reduced-density amorphous InGaZnO4 (ρ = 4.75 g cm⁻³), O atom (bonded to 1 Ga and 2 Zn; to 1 In, 1 Ga and 1 Zn without the defect; 2.35 Å from the defect) at an O vacancy (charge +2; the missing O was bonded to 2 In and 2 Zn; nearest metals Zn at 1.9 Å, Zn at 2.3 Å, In at 2.3 Å, In at 3.0 Å and Zn at 3.3 Å) | r²SCAN (remark: such values missed their lab check; a learned potential made the glass; the structure isn't a minimum in HSE06; includes a lasting rearrangement of the glass) | ¹⁷O quadrupole coupling constant (C_Q) 3.44 MHz | asymmetry parameter of the nuclear quadrupole interaction 0.62